Calculated properties

tetragonal ordered Rb0.5K1.5S [P-4m2] was studied in PBEsol, where its elastic modulus C<sub>13</sub> equals 11.69 GPa, its elastic modulus C<sub>33</sub> equals 34.63 GPa, its elastic modulus C<sub>44</sub> equals 7.78 GPa, its Poisson's ratio (Hill) equals 0.295, its aggregate compressional wave velocity V<sub>P</sub> equals 3.827 km/s and its transverse acoustic velocity v<sub>T</sub> in polycrystalline form equals 2.062 km/s.
Al6PAs5 [P-4m2] was studied in PBEsol, where its elastic modulus C<sub>13</sub> equals 56.38 GPa, its elastic modulus C<sub>33</sub> equals 110.5 GPa, its elastic modulus C<sub>44</sub> equals 52.44 GPa, its Poisson's ratio (Hill) equals 0.271, its empirical-model Hv equals 6.104 GPa and its aggregate compressional wave velocity V<sub>P</sub> equals 6.067 km/s.
V<sub>2</sub>MoRu [#123] was studied in r2SCAN, where its elastic modulus C<sub>13</sub> equals 153.2 GPa, its elastic modulus C<sub>33</sub> equals 475.0 GPa, its elastic modulus C<sub>44</sub> equals 98.49 GPa, its Poisson's ratio (Hill) equals 0.299, its aggregate compressional wave velocity V<sub>P</sub> equals 6.836 km/s and its transverse acoustic velocity v<sub>T</sub> in polycrystalline form equals 3.662 km/s.
WMoPt<sub>2</sub> [#123] was studied in HSE06, where its elastic modulus C<sub>13</sub> equals 202.7 GPa, its elastic modulus C<sub>33</sub> equals 520.7 GPa, its elastic modulus C<sub>44</sub> equals 201.0 GPa, its Poisson's ratio (Hill) equals 0.278, its aggregate compressional wave velocity V<sub>P</sub> equals 5.393 km/s and its transverse acoustic velocity v<sub>T</sub> in polycrystalline form equals 2.991 km/s.
TiPtAg [#107] was studied in PBEsol, where its elastic modulus C<sub>13</sub> equals 123.8 GPa, its elastic modulus C<sub>33</sub> equals 239.1 GPa, its elastic modulus C<sub>44</sub> equals 82.05 GPa and its Poisson's ratio (Hill) equals 0.357.
RhPdZnAl [P4mm] was studied in PBEsol, where its elastic modulus C<sub>13</sub> equals 160.0 GPa, its elastic modulus C<sub>33</sub> equals 234.7 GPa, its elastic modulus C<sub>44</sub> equals 101.6 GPa, its orientationally averaged unscreened plasma frequency equals 5.340 eV, its basal-plane Drude plasma energy ħω_p equals 5.703 eV and its bulk resistivity × MFP, directional mean equals 13.80 10⁻¹⁶ Ω m².
Na<sub>2</sub>PH [#107] was studied in PBEsol, where its elastic modulus C<sub>13</sub> equals 9.29 GPa, its elastic modulus C<sub>33</sub> equals 43.33 GPa, its elastic modulus C<sub>44</sub> equals 7.86 GPa, its aggregate compressional wave velocity V<sub>P</sub> equals 4.903 km/s, its transverse acoustic velocity v<sub>T</sub> in polycrystalline form equals 2.769 km/s and its Debye characteristic temperature from elastic data equals 337.9 K.
AuRhO<sub>2</sub> [#194] was studied in HSE12s, where its elastic modulus C<sub>13</sub> equals 153.0 GPa, its elastic modulus C<sub>33</sub> equals 442.6 GPa, its elastic modulus C<sub>44</sub> equals 37.09 GPa, its Poisson's ratio (Hill) equals 0.354, its aggregate compressional wave velocity V<sub>P</sub> equals 5.111 km/s and its transverse acoustic velocity v<sub>T</sub> in polycrystalline form equals 2.427 km/s.